First-principles data

## SrCaPb<sub>2</sub>O<sub>6</sub> (#121)
optB88-vdW results
remark: doubtful
directionally averaged hole effective mass (harmonic mean): 1.179 mₑ

## HfZrGe2O8 (I-4), +0.5% uniaxial strain along [110]
PBE results
remark: doubtful
directionally averaged hole effective mass (harmonic mean): 1.458 mₑ

## BiSbI<sub>6</sub>, free-standing 2D crystal
revPBE results
directionally averaged hole effective mass (harmonic mean): 7.468 mₑ

## cubic cadmium indium sulfide
LDA results
directionally averaged hole effective mass (harmonic mean): 0.919 mₑ
experimental value: hole mass 0.3 m_e

## CuCsClI (#123)
LDA+U results
remark: doubtful
directionally averaged hole effective mass (harmonic mean): 0.705 mₑ

## PbCaTi<sub>2</sub>O<sub>6</sub> (#121)
PBE results
remark: doubtful
directionally averaged hole effective mass (harmonic mean): 1.330 mₑ

## PbMgSSe (#156)
PBE results
directionally averaged hole effective mass (harmonic mean): 3.439 mₑ

## Al5P3As2 (R3m), on the lattice of Ga5P3As2
vdW-DF-C09 results
directionally averaged hole effective mass (harmonic mean): 0.353 mₑ

## Sr<sub>3</sub>ReH<sub>7</sub> (#194), uniaxial strain ε = -3% along [0001]
AM05 results
remark: doubtful
directionally averaged hole effective mass (harmonic mean): 1.078 mₑ

## TaNbV2O10 (Amm2)
TPSS results
directionally averaged hole effective mass (harmonic mean): 1.793 mₑ

## Ca2ZrTiO6 (P4/mmm), on the lattice of Sr2ZrTiO6
PBEsol results
remark: doubtful
directionally averaged hole effective mass (harmonic mean): 1.473 mₑ

## tetragonal TlInTe2 (I4/mcm)
PBEsol results
directionally averaged hole effective mass (harmonic mean): 0.421 mₑ

## BaAlBO<sub>3</sub>F<sub>2</sub> (#190), uniaxial strain ε = +1.5% along [0001]
WC results
remark: doubtful
directionally averaged hole effective mass (harmonic mean): 4.967 mₑ

## ordered MgSe<sub>0.4</sub>Te<sub>0.6</sub> (#12)
r2SCAN results
remark: doubtful
directionally averaged hole effective mass (harmonic mean): 0.384 mₑ

## KLiNb<sub>2</sub>O<sub>6</sub> (#155)
LDA results
directionally averaged hole effective mass (harmonic mean): 1.974 mₑ

## ordered W<sub>0.75</sub>Mo<sub>0.25</sub>O<sub>3</sub> (#107)
PW91 results
remark: doubtful: the gap is so narrow that the bands may be inverted
directionally averaged hole effective mass (harmonic mean): 1.595 mₑ

## Mo2STe3 (P3m1), -2% biaxial strain in the (0001) plane
LDA results
directionally averaged hole effective mass (harmonic mean): 1.565 mₑ

## In<sub>4</sub>GaAlP<sub>6</sub> (#156)
LDA results
directionally averaged hole effective mass (harmonic mean): 0.199 mₑ

## AgBiCl<sub>4</sub>, free-standing 2D crystal, +4% uniaxial strain along the shortest lattice vector
PBEsol results
remark: doubtful
directionally averaged hole effective mass (harmonic mean): 1.341 mₑ

## B-Nb2O5 (C2/c), +2% uniaxial strain along [010]
PBE results
directionally averaged hole effective mass (harmonic mean): 2.878 mₑ
strain energy E<sub>s</sub>: 2.073 meV per atom
σ (uniaxial, tension positive): 2.897 GPa

## Sn<sub>3</sub>GeSi<sub>2</sub>N<sub>8</sub> (#6), uniaxial strain ε = +1% along [001]
PBEsol+D3 results
remark: doubtful
directionally averaged hole effective mass (harmonic mean): 2.096 mₑ

## HfZr3O8 (Pm), -1.2% biaxial strain in the (001) plane
PBE results
directionally averaged hole effective mass (harmonic mean): 2.000 mₑ

## Ti<sub>3</sub>GeO<sub>8</sub> (#8)
PBEsol results
directionally averaged hole effective mass (harmonic mean): 2.122 mₑ

## GaAlO<sub>3</sub> (#8), +3% strain along [001], no Poisson relaxation
PBEsol results
directionally averaged hole effective mass (harmonic mean): 3.443 mₑ
strain energy E<sub>s</sub>: 9.059 meV per atom
σ (uniaxial, tension positive): 9.992 GPa

## Pb3Si3N8 (R3), on the lattice of Ge3Si3N8
PBEsol results
directionally averaged hole effective mass (harmonic mean): 1.170 mₑ

## Ca<sub>2</sub>ScTaO<sub>6</sub> (#123)
rev-vdW-DF2 results
remark: doubtful
directionally averaged hole effective mass (harmonic mean): 0.745 mₑ

## ordered W<sub>0.5</sub>Mo<sub>0.5</sub>Se<sub>2</sub>, free-standing 2D crystal, under an in-plane biaxial strain of +1%
r2SCAN results
directionally averaged hole effective mass (harmonic mean): 0.486 mₑ
strain energy E<sub>s</sub>: 2.747 meV per atom
mean in-plane stress (σ<sub>xx</sub> + σ<sub>yy</sub>)/2 (negative in compression): 1.446 N/m

## Na2PdF6 (Fm-3m)
LDA results
remark: doubtful
directionally averaged hole effective mass (harmonic mean): 2.882 mₑ

## Ca2Br3Cl (Pm)
r2SCAN results
remark: doubtful
directionally averaged hole effective mass (harmonic mean): 1.569 mₑ

## AgCu<sub>3</sub>O<sub>2</sub> (#64), (001) in-plane biaxial strain of -1%
r2SCAN results
directionally averaged hole effective mass (harmonic mean): 0.526 mₑ
strain energy E<sub>s</sub>: 0.427 meV per atom
mean biaxial stress (tension positive): -0.471 GPa

## HfSSe (#156), (0001) in-plane biaxial strain of +3%
r2SCAN+D3(BJ) results
remark: doubtful
directionally averaged hole effective mass (harmonic mean): 0.314 mₑ

## Cs<sub>2</sub>PbCdBr<sub>6</sub> (#25)
PBE results
directionally averaged hole effective mass (harmonic mean): 0.413 mₑ